When O_i in a-Ga2O3 (site whose q = 0 relaxed structure is a peroxide, Ga–O distances 1.93 and 2.05 Å to one O and 1.85 and 2.02 Å to its partner, n-type limit with EF at the CBM, ½O2 reservoir) is calculated with r2SCAN meta-GGA (remark: a learned potential made the glass; not checked against measurements, and a related check on crystals missed; a single hole may be bound too weakly; one site in one model), the formation energy in charge state -1 is -0.26 eV.
We ran HSE06 hybrid DFT on an O vacancy near the interface of Al2O3 on cation-terminated In0.5Ga0.5As(001) (0.0 Å into the amorphous Al2O3 from interface 2, the lower cation-terminated (001) face of In0.5Ga0.5As against Al2O3, at a site bonded to 1 Al + 1 Ga + 1 In, Fermi level at the VBM of In0.5Ga0.5As, against O2 molecules) (remark: one site in one model; a lower structure may be missing; not checked against measurements) and found that its defect formation energy in charge state +2 is 1.14 eV.
We ran r2SCAN+rVV10//rev-vdW-DF2 on Ni(CH3NC(CH3)NCH2)(Me-amd) adsorbed on Ni-terminated δ-Ni2Si(100) (axes b < a < c) (Me-amd: N,N'-dimethylacetamidinate) (remark: the same calculation in rev-vdW-DF2 missed its lab check) and found that its reaction energy to form it from solid nickel and gaseous CH4, NH3 and H2 is 7.40 eV.
We ran r2SCAN+rVV10//rev-vdW-DF2 on Mo(CH2CHCH2)(CO) adsorbed on Mo(321) (remark: the same calculation in rev-vdW-DF2 missed its lab check) and found that its reaction energy to form it from solid molybdenum and gaseous CH4, H2O and H2 is 1.87 eV.
When SiHBr on the Si-terminated (110) surface of Mo3Si is calculated with rev-vdW-DF2 (remark: this method missed its lab check; some starts fell apart, so it may be short-lived), the formation energy (gas-phase references: SiH4, HBr, H2) is -1.85 eV.
We ran r2SCAN+rVV10//rev-vdW-DF2 on HCOO adsorbed on Ir(111) (remark: the same calculation in rev-vdW-DF2 missed its lab check) and found that its formation energy (gas-phase references: H2O, CH4, H2) is 1.13 eV.
We ran rev-vdW-DF2 on SiCl on the Si-terminated (10-12) surface of NbSi2 (remark: this method missed its lab check) and found that its formation energy (gas-phase references: SiH4, HCl, H2) is -1.68 eV.
When adsorbed MoH2 on Si-terminated tetragonal MoSi2(112) is calculated with rev-vdW-DF2 (remark: this method missed its lab check), the formation energy relative to Mo(s) and H2(g) is -0.17 eV.
We ran HSE06 (relaxed in HSE06) on O_i in a-InGaZnO4 (at a site where it rests at charge 0 as a peroxide ion, with O bonded to In at 2.22 Å, and O bonded to Ga at 1.92 Å, Ga at 2.08 Å, In at 2.39 Å, Fermi level at the conduction band minimum, against ½O2) (remark: a learned potential made the glass; not checked against measurements, and a related check on crystals missed; one site in one model) and found that its formation energy in charge state 0 is 1.34 eV.
When AlCpCl adsorbed on Al-terminated Al3Ti(110) is calculated with r2SCAN+rVV10//rev-vdW-DF2 (remark: the same calculation in rev-vdW-DF2 missed its lab check), the reaction energy to form it from solid aluminum and gaseous CH4, HCl and H2 is 3.75 eV.
We ran HISS on vacant O site near the boundary between non-crystalline HfO2 and non-crystalline In3GaZn2O8 (a-HfO2 side, 1.1 Å from interface 1, local coordination 2 Hf + 1 Zn, Fermi level at the valence band maximum of a-In3GaZn2O8, O2 molecule reference) (remark: one site in one model; a lower structure may be missing; not checked against measurements) and found that its defect formation energy in charge state +2 is -2.06 eV.
We ran RPBE//rev-vdW-DF2 on SiH3SiH2 on Ru(0001) with 11.8 preadsorbed Si atoms per nm² (slab cell with a surface area of 1.02 nm²) (remark: the same calculation in rev-vdW-DF2 missed its lab check on clean surfaces; the surface itself rearranges; the layer rearranges into a lower form than its reference) and found that its formation energy relative to SiH4(g) and H2(g) is -0.46 eV.
We ran r2SCAN+rVV10//rev-vdW-DF2 on AlCl2 on Ni(111) (remark: the same calculation in rev-vdW-DF2 missed its lab check; some starts fell apart, so it may be short-lived) and found that its formation energy with Al(s), HCl(g) and H2(g) as reference states is -3.91 eV.
When interstitial F in a non-crystalline In-Ga-Zn mixed oxide (In:Ga:Zn = 5:1:3 by moles of metal) (site where it relaxes to a fluoride ion in the -1 charge state, F coordinated to two In (2.23, 2.23 Å) and one Zn (2.38 Å), Fermi level at the CBM, referenced to ½F2) is calculated with DD-PBE0 (remark: a learned potential made the glass; not checked against measurements; one site in one model), the formation energy in charge state -1 is -3.08 eV.
When an interstitial O2 molecule in a-InGaZnO of composition In:Ga:Zn = 2:3:1 (site next to a void, relaxing at q = 0 to triplet O2 with no O–metal bonds, Fermi level at the CBM, referenced to gas-phase O2) is calculated with HSE06 (relaxed in HSE06) (remark: a learned potential made the glass; not checked against measurements, and a related check on crystals missed; without dispersion; one site in one model), the formation energy in charge state 0 is 0.14 eV, the formation energy in charge state -1 is -0.25 eV and the formation energy in charge state -2 is -0.66 eV.
When CH2CCCHCHC adsorbed on Ni/Si-terminated NiSi(111) is calculated with optB88-vdW//rev-vdW-DF2 (remark: the same calculation in rev-vdW-DF2 missed its lab check), the formation energy relative to CH4(g) and H2(g) is 7.08 eV.
We ran DD-PBE0 on the O-site F dopant in amorphous InGaZnO (In/Ga/Zn = 1/3/2) (O site originally coordinated by two Ga (1.82, 1.88 Å) and one Zn (1.94 Å), Fermi level at the CBM, referenced to ½F2 and ½O2) (remark: a learned potential made the glass; not checked against measurements; one site in one model; the ion has left its site, so it's more like an interstitial near a neutral vacancy) and found that its formation energy in charge state -1 is -0.16 eV.
We ran rev-vdW-DF2 on C2 on Rh(211) (remark: this method missed its lab check) and found that its formation energy relative to CH4(g) and H2(g) is 2.44 eV.
When OSiO adsorbate on Ru/Si-terminated RuSi(110) in the CsCl structure is calculated with RPBE//rev-vdW-DF2 (remark: the same calculation in rev-vdW-DF2 missed its lab check; the surface itself rearranges; a pose that displaces a surface atom is lower), the formation energy (gas-phase references: H2O, SiH4, H2) is -0.85 eV.
When CH2CNCH2 on the Si-terminated (111) surface of NiSi2 is calculated with RPBE//rev-vdW-DF2 (remark: the same calculation in rev-vdW-DF2 missed its lab check), the formation energy (gas-phase references: CH4, NH3, H2) is 5.17 eV.
We ran optB88-vdW//rev-vdW-DF2 on (CH3)3CN* on the N-terminated ε-TaN(10-11) surface (remark: the same calculation in rev-vdW-DF2 missed its lab check) and found that its formation energy (gas-phase references: CH4, NH3, H2) is 0.38 eV.
We ran r2SCAN+rVV10//rev-vdW-DF2 on Ta(CH2)(CH3) on the Si-terminated (10-12) surface of TaSi2 (remark: the same calculation in rev-vdW-DF2 missed its lab check) and found that its formation energy with Ta(s), CH4(g) and H2(g) as reference states is 0.76 eV.
When one N atom replacing one O atom in amorphous In-Zn oxide (In:Zn atomic ratio 2:1) (site: O, original bonds: In 2.05/2.10/2.20/2.34 Å, Fermi level: CBM, reference states: ½N2 and ½O2) is calculated with HSE06 (relaxed in HSE06) (remark: a learned potential made the glass; not checked against measurements, and a related check on crystals missed; one site in one model), the formation energy in charge state +1 is 4.70 eV, the formation energy in charge state 0 is 5.15 eV and the formation energy in charge state -1 is 5.21 eV.
We ran DD-PBE0 on one Cl atom replacing one O atom in amorphous In-Zn oxide (In:Zn atomic ratio 1:2) (mean over sites, Fermi level at the conduction band minimum, against ½Cl2 and ½O2) (remark: a learned potential made the glass; not checked against measurements) and found that its formation energy in charge state +1 is 1.50 eV.